Calculations on Ti2MoCo2Si3 (Cmcm) with GGA-PBE yield a formation energy of -0.70 eV/atom.
Calculations on HfZrTi2O8 (Imm2) with SCAN (remark: doubtful: it includes the strain energy of another functional's geometry) yield a formation energy of -3.59 eV/atom.
With GGA-PBEsol, we obtain for MgZnO2 (P4/mmm) a formation energy of -2.21 eV/atom.
Calculations on a 2D sheet of hafnium disulfide (HfS2) (P63mc) (layer number N = 1) with LDA yield a formation energy of -1.67 eV/atom.
Calculations on lead chloride (PbCl2) (Fm-3m) with r²SCAN (remark: doubtful: it includes the strain energy of another functional's geometry) yield a formation energy of -1.38 eV/atom. As measured, PbCl2 (C23, Pnma) has a formation enthalpy of -359.1 kJ/mol, or -1.241 eV/atom (298 K).
With PET-MAD-S 1.6+D3(BJ) (machine-learned potential), we obtain for Al4AsP3 (P-43m) a formation energy of -0.68 eV/atom.
With LDA, we obtain for In2GaAl2As5 (Cm) (remark: doubtful: it includes the strain energy of another functional's geometry) a formation energy of -0.32 eV/atom.
With PBE+D3(BJ), we obtain for RbInBr4 (P21/c) (remark: doubtful: it includes the strain energy of another functional's geometry) a formation energy of -1.35 eV/atom.
Calculations on PdCo2S4 (Fd-3m) with GGA-PBEsol yield a formation energy of -0.53 eV/atom.
With GGA-PBE, we obtain for LiSrB3S6 (Cc) a formation energy of -0.92 eV/atom.
Calculations on vacancy-ordered double perovskite cesium tin(IV) iodide with PET-OMat-S (machine-learned potential) yield a formation energy of -1.06 eV/atom.
Calculations on Zr3TiLi4 (I4mm) with PET-OMat-S (machine-learned potential) yield a formation energy of 0.10 eV/atom.
Calculations on LaTaN2O (Fmmm) with MACE-MPA-0 (machine-learned potential) yield a formation energy of -2.04 eV/atom.
With PET-OMat-S (machine-learned potential), we obtain for Zr4CN3 (Pm-3m) a formation energy of -1.62 eV/atom.
With PET-MAD-S 1.6 (machine-learned potential), we obtain for CdZnTe2 (R3m) a formation energy of -0.57 eV/atom.
With GGA-PBE, we obtain for HfTa2O6 (P-3m1) a formation energy of -2.70 eV/atom.
With GGA-PBE, we obtain for V3NbO10 (Amm2) a formation energy of -2.29 eV/atom.
Calculations on a 2D sheet of ScSnSbTe4 (R3m) (layer number N = 1) with vdW-DF2 (remark: doubtful: it includes the strain energy of another functional's geometry) yield a formation energy of -0.44 eV/atom.
Calculations on CrFeCoZn (F-43m) with MACE-MPA-0 (machine-learned potential) yield a formation energy of 0.23 eV/atom.
With GGA-PBEsol, we obtain for HfGeZrTiO8 (P2) a formation energy of -2.97 eV/atom.
Calculations on Y2Re4SiGeC2 (Amm2) with revPBE yield a formation energy of -0.38 eV/atom.
With PET-OMat-S (machine-learned potential), we obtain for a 2D sheet of Ge2SbAlSe5 (P3m1) (layer number N = 1) (remark: doubtful: it includes the strain energy of another functional's geometry) a formation energy of -0.36 eV/atom.
Calculations on Al4SbAs3 (P-43m) with LDA yield a formation energy of -0.40 eV/atom.
Calculations on InGa2P3 (P3m1) with PET-OMat-S (machine-learned potential) yield a formation energy of -0.33 eV/atom.
With GGA-PBE, we obtain for wurtzite copper(I) chloride a formation energy of -0.40 eV/atom. Experimentally, CuCl (nantokite, F-43m) has a formation enthalpy of -137.2 kJ/mol (298 K).
Calculations on SnGe2SeTe2 (P3m1) with PET-OMat-S (machine-learned potential) yield a formation energy of -0.21 eV/atom.
Calculations on a sheet of Bi3SbTe3Se3 with GGA-PBE (remark: doubtful: it includes the strain energy of another functional's geometry) yield a formation energy of -0.25 eV/atom.
With GGA-PBE, we obtain for TiVSi4 (F222) a formation energy of -0.51 eV/atom.
With MACE-MPA-0 (machine-learned potential), we obtain for LaNi2Ge2 (I4/mmm) a formation energy of -0.70 eV/atom.
Calculations on TaS2 (R-3m) with PET-OMat-S (machine-learned potential) (remark: doubtful: it includes the strain energy of another functional's geometry) yield a formation energy of -1.02 eV/atom. In experiments on TaS2 (phase not stated), the formation enthalpy is -84.6 kcal/mol, or -1.22 eV/atom (298 K).
Calculations on Cs2Y2Hg2Se3S3 (Cm) with MS2 (remark: doubtful: it includes the strain energy of another functional's geometry) yield a formation energy of -1.41 eV/atom.
Calculations on TiMoAlC (P-3m1) with r²SCAN (remark: doubtful: it includes the strain energy of another functional's geometry) yield a formation energy of -0.54 eV/atom.